Simulation summary

[r2SCAN+rVV10//rev-vdW-DF2] N2 adsorbed on Ru(10-11) (remark: the same calculation in rev-vdW-DF2 missed its lab check): chemisorption or physisorption energy (negative if bound) = -1.06 eV, formation energy w.r.t. NH3(g) + H2(g) = 0.93 eV
[rev-vdW-DF2] the reaction SiH2Cl2* → SiH2Cl* + Cl* on Si-terminated CoSi2(111) precovered with 6.3 CH2CHCH2 per nm², 1.12 nm² cell (remark: this method missed its lab check on clean surfaces' barriers; the layer rearranges into a higher form than its reference, and a lower one may exist; the search may have missed a lower arrangement of the layer; only an estimate, as no saddle converged): transition-state energy relative to the gas-phase reactant = 6.46 eV
[r2SCAN ΔSCF on r2SCAN+rVV10 geometries] a-InGaZnO4 with OH coverage of 6.9 nm⁻², Si atom (in SiH2; bonded to 2 H, and to 2 O of the surface) of the adsorbed product of the step O-H* + O-SiH3* → (O)2SiH2* + H2 (earlier: SiH3(NiPr2) binds at O-H and loses NiPr2 as HNiPr2), surface coverage 0.86 nm⁻² (remark: its lab check passed, but had no case like this; one small patch, and a learned potential made the glass; the surface is metastable, as it has a lower form; the product may have lower forms): Si 2p3/2 XPS binding energy referred to the vacuum level of the surface before adsorption and calibrated to a single measured peak = 106.04 eV
[r2SCAN-D4/SMD//B3LYP-D4] aqueous cleavage of the Si-Si bond of SiH(OSiH3)2-SiH3 (a cluster model of silicon's native oxide) by HF, 3 additional explicit H₂O, etchant at 1 mol L⁻¹, associative reaction path (remark: this method missed its lab check; the change with temperature is unreliable): log10 k (Eyring, per bond, k in s⁻¹, 80 °C, 1 M etchant) = -1.1
[r2SCAN ΔSCF on r2SCAN+rVV10 geometries] α-cristobalite SiO2(101) surface with 4.9 Si-CH3 groups per nm², Xe atom (in FXe; bonded to F, and to C of the surface) of reacted XeF2 (split into CH3FXe (with CH3 from the slab, with no bond to the surface) and F (on Si)), surface coverage 0.61 nm⁻² (remark: not checked against measurements; other products may be lower): Xe 3d5/2 BE shift from Xe with 2 bonded F neighbors in XeF2 vapor = -2.86 eV, Xe 3d5/2 binding-energy shift excluding final-state relaxation, relative to Xe coordinated to 2 F in gaseous XeF2 = -1.84 eV, electronic relaxation part of the xenon 3d5/2 XPS shift, referenced to Xe attached to 2 F in XeF2 vapour = -1.02 eV
[rev-vdW-DF2] SiH2Cl2(ads) on the mixed Ni–Si termination of NiSi(010) (unit cell edges b < a < c) (remark: this method missed its lab check on binding energies): Gibbs adsorption energy within the harmonic approximation at 200 °C and 10 Pa = 0.28 eV, Gibbs adsorption energy within the harmonic approximation at 300 °C and 10 Pa = 0.54 eV, Gibbs adsorption energy within the harmonic approximation at 400 °C and 10 Pa = 0.80 eV
[transition-state theory on optB88-vdW//r2SCAN+rVV10] clean (110) facet of Mo, reaction MoO2Cl2 → MoO2Cl2* (between the inhibitors) at a full inhibitor layer of ethanethiol (bound by EtSH → C2H5S* + ½ H2; 5.9 per nm²), less one molecule per cell,, 1.54 nm² slab cell, gas phase at 10 Pa (remark: not checked against measurements; from a constrained structure, not a true saddle; the adsorbed precursor is ionized, so this holds only at about one per cell; the top may be a constrained point on the way into the layer; with estimated vibrations): lg(k/s⁻¹) for the reaction starting from the adsorbed state, 400 °C = 12.2
[r2SCAN meta-GGA] amorphous mixed oxide of indium, gallium and zinc in the atomic proportions 2:3:1, O atom (bonded to 2 In, 1 Ga and 1 Zn; 3.13 Å from the defect) at an O vacancy (charge 0; the missing O was bonded to 1 In and 2 Ga; nearest metals Ga at 1.4 Å, Ga at 1.7 Å, In at 2.3 Å, Ga at 3.5 Å and Zn at 3.6 Å) (remark: not checked against measurements; a learned potential made the glass; with the core hole its sign may differ): O 1s binding energy shift in the initial-state approximation, relative to the O mean in the pristine film = -0.12 eV, initial-state O 1s core-level binding energy shift relative to the same atom in the defect-free structure = -0.02 eV
[transition-state theory on ωB97M-V//r2SCAN+rVV10 (no better than guessing on published processes)] Si(100)-(2×1), with one H on each dimer atom versus amorphous SiO2 with 4.1 OH per nm², initial uptake of SiHCl3 with no inhibitor, precursor at 10 Pa (remark: r2SCAN+rVV10 missed its lab check on sticking probabilities; first steps on ideal surfaces, not a film's selectivity; one patch of a glass that a learned potential made; the limits are for a further step that takes 1 s or no time; the slab has a lower form; this approach missed its lab check on selectivity): lower limit of log₁₀[r_uptake(H-terminated Si)/r_uptake(SiO2)] at 400 °C = -9.5, lower limit of log₁₀[r_uptake(H-terminated Si)/r_uptake(SiO2)] at 500 °C = -7.9, lower limit of log₁₀[r_uptake(H-terminated Si)/r_uptake(SiO2)] at 600 °C = -6.8, upper bound on log10 of the ratio of the uptake rate on H-terminated Si to that on SiO2 at 400 °C = -7.0, upper bound on log10 of the ratio of the uptake rate on H-terminated Si to that on SiO2 at 500 °C = -5.8, upper bound on log10 of the ratio of the uptake rate on H-terminated Si to that on SiO2 at 600 °C = -4.8
[r2SCAN+rVV10] Si(100)-(2×1) with H-Si-Si-H surface dimers (one H per dimer atom), GeH4 adsorbed, 1.18 nm² of surface per supercell: nearest-neighbour distance from the molecule's Ge to surface H = 3.04 Å
[RPBE on rescaled r2SCAN geometries] intermetallic CuAl2 in I4/mcm, free-standing [001] NW (diameter 1.35 nm), 48-atom Al32Cu16 repeat unit (remark: this method missed its lab check on elements' work functions; partly reconstructed from the ideal cut): WF = 4.11 eV
[r2SCAN meta-GGA] amorphous In-Ga-Zn oxide (In:Ga:Zn = 1:1:4), O atom (bonded to 2 In, 1 Ga and 1 Zn; 3.54 Å from the defect) at an O vacancy holding one H (charge -1; as H on metal; the missing O was bonded to 1 In and 3 Zn; nearest metals Ga at 1.5 Å, In at 1.8 Å, Zn at 2.5 Å, Zn at 2.6 Å and Zn at 3.3 Å) (remark: not checked against measurements; a learned potential made the glass; metals trap two of the electrons, and in HSE06 such forms are almost never as stable as charge +1; without the cell's charged background, about 0.2 eV higher per unit of positive charge; with the core hole its sign may differ): O 1s binding energy shift in the initial-state approximation, relative to the O mean in the pristine film = -0.05 eV, initial-state O 1s core-level binding energy shift relative to the same atom in the defect-free structure = -0.18 eV
[HSE06 ΔSCF on r2SCAN+rVV10 geometries] a-HfO2 with OH coverage of 6.7 nm⁻², C atom (bonded to 2 O and C) of intact adsorbed tBuCOOH, surface coverage 0.84 nm⁻² (remark: its lab check passed, but had no case like this; one small patch, and a learned potential made the glass; at best metastable, as a reacted form is lower; less sure, as electrons probably drifted into a level that the hole pulls down): C 1s XPS binding energy referred to the vacuum level of the surface before adsorption and calibrated to a single measured peak = 293.92 eV
[r2SCAN+rVV10] SrTiO3 (perovskite, 4 f.u.) with Ti-for-Sr substitution (×1) and Sr vacancy (×1), stress-free P1 structure, lowest-energy arrangement identified (remark: not checked against measurements): proportion of the valence band edge derived from oxygen states = 0.96, Ti weight at the conduction band minimum (CBM) = 0.93, O weight at the conduction band minimum (CBM) = 0.06
[r2SCAN ΔSCF] β-Ga2O3, Ga-site Cd (Cd_Ga), charge -1, on the Ga site with 6 O at 1.94 to 2.07 Å, atom: O with 2 Ga at 1.80 Å and 1 Cd at 2.14 Å, 2.1 Å from the defect (remark: such values missed their lab check): O 1s binding energy shift with respect to the corresponding site in the pristine bulk = -0.95 eV, O 1s core-level shift with respect to the site-averaged pristine bulk value = -0.82 eV, initial-state term of ΔEB(O 1s) (defective minus perfect crystal, same site) = -0.94 eV, final-state contribution to the O 1s core-level shift relative to the same site in the perfect crystal = -0.01 eV
[HSE06 on r2SCAN+rVV10 geometries] ferroelectric Pca21-phase ZrO2 with uncompensated V_O (1.56% of O sites), (111)-oriented layer strained -2% along both in-plane axes, Zr32O63 cell (remark: not checked against measurements): theoretical bandgap (counting any defect levels) = 2.41 eV
[r2SCAN meta-GGA] amorphous In-Zn-O with In:Zn = 1:2, Zn atom (bonded to 5 O; to 4 O without the defect; 2.53 Å from the defect) at interstitial H (charge -1; as a hydroxyl; nearest metals Zn at 2.5 Å, Zn at 2.5 Å, Zn at 2.6 Å, Zn at 2.6 Å and In at 2.7 Å) (remark: not checked against measurements; a learned potential made the glass; it may ionize in a larger cell; metals trap two of the electrons, and in HSE06 such forms are almost never as stable as charge +1; without the cell's charged background, about 0.2 eV higher per unit of positive charge; with the core hole its sign may differ): Zn 1s binding energy shift in the initial-state approximation, relative to the Zn mean in the pristine film = -0.20 eV, initial-state Zn 1s core-level binding energy shift relative to the same atom in the defect-free structure = -0.61 eV
[PBE0-D3(BJ)//ωB97X-D3(BJ)] gaseous GeClI, name: chloroiodogermylene (remark: not checked against measurements; probably a little low, as the bonds to iodine come out too short): VEA = 1.44 eV, first VDE of the corresponding monoanion = 1.83 eV
[HISS] beta-Si3N4, N self-interstitial (N_i), total magnetic moment 0 μB for q = -1 and 1 μB for q = -2, metastable configuration at q = -1 (remark: one charge is never the lowest (negative U); such values missed their lab check): reorganization energy in charge state -1, from the optimized geometry of charge state -2 = 2.69 eV, Huang–Rhys factor in charge state -1, starting from the geometry of charge state -2 = 51, effective vibrational energy ħΩ of the charge -1 state along the -1/-2 configuration coordinate = 50 meV, effective vibrational energy ħΩ of the charge -2 state along the -1/-2 configuration coordinate = 62 meV, emission FWHM at 0 K for hole capture in charge state -2 = 0.68 eV
[HSE06 hybrid DFT] an O vacancy holding one H in amorphous In-Ga-Zn oxide (In:Ga:Zn = 4:1:1), mean over 3 sites with 3 In + 1 Ga around the site, Fermi level at the conduction band minimum, against ½O2 and ½H2 (remark: a learned potential made the glass; not checked against measurements): formation energy in charge state +1 = 2.73 eV
[scalar-relativistic LDA] niobium–tantalum neutral-atom pair in isolation, lowest state found, referenced to the free atoms (remark: not checked against measurements): interaction energy at a separation of 0.35 Å = 10023.8 eV, interaction energy at a separation of 0.4 Å = 6868.1 eV, interaction energy at a separation of 0.45 Å = 4814.3 eV, interaction energy at a separation of 0.5 Å = 3389.9 eV, interaction energy at a separation of 0.6 Å = 1773.5 eV, interaction energy at a separation of 0.7 Å = 1003.2 eV
[transition-state theory on optB88-vdW//r2SCAN+rVV10] clean C54-TiSi2(001) surface, reaction MoO2Cl2 → MoO2Cl* + Cl* at a full inhibitor layer of butanal (bound by butanal → C4H7O* + H*; 3.8 per nm²), less one molecule per cell,, 1.57 nm² slab cell, gas phase at 10 Pa (remark: not checked against measurements; an unconfirmed saddle; other bonds change too; the inhibitors move aside, over an unknown barrier; the slab has a lower form; with estimated vibrations): log10 of the back-reaction rate constant in s⁻¹ at 400 °C = 2.5
[ωB97X-D3(BJ)] gas-phase association complex of WCl5 and Si(OH)(OSiH3)3 preceding formation of W(OSi(OSiH3)3)Cl4 with loss of HCl, doublet; second reactant: a molecular model of a lone silanol; surface modeled: silica: H–Cl distance (bond formed in the reaction) = 2.71 Å, Mayer bond order (MBO) of the H–Cl bond created during the reaction = 0.02
[scalar-relativistic r2SCAN] indium–bismuth neutral-atom pair in isolation, lowest-lying state found, taken as positive with the positive pole at Bi: electric dipole moment at an internuclear distance of 0.9 Å = -1.86 D, electric dipole moment at an internuclear distance of 1 Å = -0.95 D, electric dipole moment at an internuclear distance of 1.1 Å = 0.07 D, electric dipole moment at an internuclear distance of 1.2 Å = 0.17 D, electric dipole moment at an internuclear distance of 1.3 Å = -0.01 D, electric dipole moment at an internuclear distance of 1.4 Å = -0.27 D